Formula	Space group	System	Method	Density of states within about 0.4 eV of the Fermi level [states/eV per atom]
A15 triniobium aluminide	Pm-3n, no. 223	molybdenum atom occupying a niobium lattice site (Mo_{Nb}), 1 in every 24 substituted	r²SCAN	1.168